With DFT-HSE06, we obtain for CuIr2Rh2 (Cm) (remark: without LO-TO splitting) a highest zone-center phonon frequency of 231 cm-1.
Calculations on AgAuPt2 (P2/m) (biaxial ε∥ = +2%, (001) plane) with DFT-PBEsol (remark: without LO-TO splitting) yield a highest zone-center phonon frequency of 193 cm-1.
With WC, we obtain for CaGeNi (P4/nmm) (remark: without LO-TO splitting) a highest zone-center phonon frequency of 245 cm-1.
With DFT-r2SCAN, we obtain for CuIrMg4 (I422) (remark: without LO-TO splitting) a highest zone-center phonon frequency of 300 cm-1.
With DFT-PBEsol, we obtain for kesterite Cu2GeTe4Zn (-2% [100] uniaxial strain) (remark: without LO-TO splitting) a highest zone-center phonon frequency of 213 cm-1.
With DFT-PBEsol, we obtain for AuCa2Mg3 (R-3m) (remark: without LO-TO splitting) a highest zone-center phonon frequency of 317 cm-1.
Calculations on Cu4Te4Ti (I-42m) with PET-OMAD-S (machine-learned potential) (remark: without LO-TO splitting) yield a highest zone-center phonon frequency of 273 cm-1.
Calculations on Sn3AsO4F3 (R3) (on the lattice of Sn3PO4F3) with DFT-r2SCAN (remark: without LO-TO splitting) yield a highest zone-center phonon frequency of 852 cm-1.